Calculated properties

When the (110) surface of half-Heusler MgPtSb [F-43m] (11.2 Å film) is calculated with PBEsol, the theoretical bandgap is 0.00 eV.
We ran PBE on Zn2InAl3O8 [Cm] and found that its unit-cell parameter a is 17.27 Å, its lattice parameter b is 3.180 Å, its c is 5.546 Å, its mass per unit volume is 4.990 g cm⁻³, its average distance from each atom to its closest neighbor is 1.929 Å and its cell angle beta (conventional cell) is 96.53 °.
We ran AM05 on In2Al3Ga5N10 [Pm, no. 6] (remark: doubtful: it includes the strain energy of another functional's geometry) and found that its ΔE_f is -0.46 eV atom⁻¹.
We ran rSCAN on an isolated sheet of molybdenum sulfide selenide (MoSeS) [P-3m1, no. 164] (layer count 1) (remark: doubtful) and found that its E_vac − E_CBM is 3.76 eV.
We ran LDA on an isolated sheet of SbNbSe4 [P2/m, no. 10] (2L) and found that its work function is 5.57 eV.
When CaF2-type AuIn2 is calculated with PBE, the density of electronic states g(E) within roughly 0.2 eV on either side of the Fermi level is 0.351 states/eV per atom and the average electron speed at the Fermi level is 11.56 10⁵ m/s.
When TiWN [P3m1, no. 156] is calculated with PBEsol, the lowest Γ-point phonon frequency excluding acoustic modes (imaginary reported as negative) is 179.1 cm^-1.
We ran PBEsol on the WMoIn2As2 (100) surface [C2/m, no. 12] (18.7 Å slab) and found that its γ_surf is 0.67 J/m^2.
When the (110) surface of Li4SrN2 [I41/amd] (5.4 Å film) is calculated with HSE06+D3(BJ) (remark: doubtful: the step to a band edge, which was taken from another method's bands, may not hold here), the ionisation energy is 2.31 eV.
We ran optB88-vdW on the PtSeTe (11-20) surface [P3m1, no. 156] (3.9 Å slab) and found that its γ_surf is 0.75 J/m^2.
When the (11-20) surface of Pb3C2Ge [P3m1] (8.0 Å film) is calculated with WC (remark: doubtful: it includes the strain energy of another functional's geometry), the γ_surf is 0.61 J/m^2.
We ran LAK on a neutral selenium vacancy (V_Se) (site 4 of 7) in SnGe7SSe7 [Pm, no. 6] (calculated in a cell of 32 atoms) and found that its theoretical widest gap in the density of states around E_F is 0.926 eV and its theoretical energy gap between occupied and unoccupied states is 0.926 eV.